First-principles data

At the PBEsol level, PdAg2 (001) (I4/mmm) (d_slab = 17.8 Å) (remark: doubtful) shows an E_vac − E_F of 4.54 eV.
At the HSE06 level, V2Ru3Ge2 (11-20) (R3m) (d_slab = 4.1 Å) shows an E_vac − E_F of 4.47 eV.
According to HSE06, AmI2 (001) (P21/c) (d_slab = 7.6 Å) has a maximum local spin moment of 6.706 μ_B.
At the HSE06 level, La3Y5O12 (Pm) shows an E_f of -3.59 eV atom⁻¹.
According to r2SCAN, antimony replacing tellurium (Sb_Te) in CuGa2Te4 (P-42m) (1 out of 16) has a substitution energy E_sub of 0.73 eV.
According to HISS, TiGeO4 (C2/m) has a computed band gap of 5.37 eV.
According to PBEsol, Ag7Zn2Ga2 (010) (Imm2) (d_slab = 17.6 Å) has a surface energy of 0.99 J/m2.
According to vdW-DF-C09, Ca2PtO4 (Pbam) (remark: doubtful) has a hole eff. mass (directional harmonic avg.) of 2.069 m0.
At the HISS level, antimony replacing sulfur (Sb_S) in K2WO3S (P-1) (1 out of 4) shows a computed width of the largest electronic gap close to E_F of 1.636 eV, a computed occupied-unoccupied gap of 1.579 eV, a total spin magnetic moment of the cell of 1 μ_B and a maximum local spin moment of 0.364 μ_B.
According to BEEF-vdW, YTi2Co2 (100) (I4/mmm) (d_slab = 12.3 Å) has a DOS near E_F (about ±0.2 eV) of 1.081 states/eV per atom.
According to PET-MAD-S 1.6 (machine-learned potential), scandium replacing hafnium (Sc_Hf) (site 1 of 2) in Hf3ZrC4 (P4/mmm) (1 out of 12) has a substitution energy E_sub of 0.99 eV.
According to HSE12, a neutral nickel-site vacancy (V_Ni) in ScNi4Zn (F-43m) (supercell of 24 atoms) has a DOS near E_F (about ±0.4 eV) of 0.382 states/eV per atom.
According to SCAN+rVV10, the (001) surface of DyVO4 (I41/a) (5.6 Å film) has an IP of 6.80 eV.
At the r2SCAN level, Ir3CuZn4 (I4/mmm) shows an E_f of -0.20 eV atom⁻¹.
According to MS-PBEl, HfSnGe2O8 (Imm2) has a computed width of the largest electronic gap close to E_F of 2.062 eV and a computed occupied-unoccupied gap of 2.062 eV.
According to r2SCAN+SOC, V6W5Mo (001) (Immm) (d_slab = 12.9 Å) (remark: doubtful: it includes the strain energy of another functional's geometry) has a surface energy of 3.14 J/m2.
According to PBEsol+D3(BJ)-ATM, the (100) surface of U2Pt2In (P4/mbm) (11.5 Å film) (remark: not the ground state) has a DOS near E_F (about ±0.2 eV) of 2.485 states/eV per atom, a spin polarization ratio near the Fermi energy of 68.71 % and a maximum local spin moment of 2.335 μ_B.
At the HSE06 level, the (110) surface of LuCrO4 (I41/amd) (7.4 Å film) (remark: doubtful: it includes the strain energy of another functional's geometry) shows a surface energy of 0.82 J/m2.
At the PBEsol level, Sc2GeTe (11-20) (P63/mmc) (d_slab = 4.0 Å) shows a surface energy of 1.06 J/m2.
According to PBEsol, a neutral O vacancy (site 4 of 5) in Sn3GeO5 (P21) (36-atom cell, from the pure elements) has an E_f of 3.19 eV.
According to PBEsol, bismuth replacing arsenic (Bi_As) in Sr2CaNAs (Imma) (1 out of 8) has a substitution energy E_sub of 0.26 eV.
At the AM05 level, MgZrNi (P-62m) (remark: doubtful: it includes the strain energy of another functional's geometry) shows an E_f of -0.16 eV atom⁻¹.
At the PBEsol level, LiC2HO2 (010) (P-1) (d_slab = 14.1 Å) shows a surface energy of 0.29 J/m2.
According to HSE06, In2Al2P3As (Cm) has a computed band gap of 1.61 eV.
At the HSE06 level, a two-dimensional crystal of ZrSn2S2Se4 shows a computed width of the largest electronic gap close to E_F of 1.236 eV and a computed occupied-unoccupied gap of 1.236 eV.
At the mBEEF level, sulfur replacing chlorine (S_Cl) (site 2 of 4) in Sc5CCl8 (C2/m) (1 out of 16) (remark: doubtful: it includes the strain energy of another functional's geometry) shows a substitution energy E_sub of 0.29 eV.
According to DD-RSH-CAM, iridium replacing zinc (Ir_Zn) in LiNbO3-type ZnTiO3 (R3c) (1 out of 8) has a computed width of the largest electronic gap close to E_F of 3.374 eV, a computed occupied-unoccupied gap of 0.000 eV, a total spin magnetic moment of the cell of 1 μ_B and a maximum local spin moment of 0.161 μ_B. In the lab, undoped ZnTiO3 (R-3) shows a band gap of 3.1 eV.
According to r2SCAN, palladium replacing aluminum (Pd_Al) (next to 8 Al and 4 Ti) in TiAl2 (I41/amd) (6.25% Pd substitution) has a DOS near E_F (about ±0.4 eV) of 0.442 states/eV per atom.
According to rVV10, Hf3S5Te (P31m) has a hole eff. mass (directional harmonic avg.) of 0.608 m0, a modulus of rigidity (Hill average) of 21.67 GPa, a VRH-averaged elastic modulus E of 53.37 GPa, an elastic constant C11 of 119.2 GPa and an elastic constant C12 of 23.28 GPa.
At the r2SCAN level, V2CoPd (P4/mmm) shows a DOS near E_F (about ±0.2 eV) of 1.008 states/eV per atom and a mean magnitude of the group velocity on the Fermi surface of 3.423 10⁵ m/s.
According to HSE06, the (11-20) surface of Ga2Al2N3P (R3m) (4.9 Å film) has an IP of 5.34 eV.
According to PET-OMat-S (machine-learned potential), Na2InGaSe4 (I-4) has an elastic constant C44 of 14.87 GPa, a polycrystalline Poisson's ratio ν (Hill average) of 0.345, a polycrystalline longitudinal sound velocity of 3.219 km s⁻¹, a polycrystalline shear wave velocity of 1.564 km s⁻¹ and a θ_D from the mean sound velocity of 168.9 K.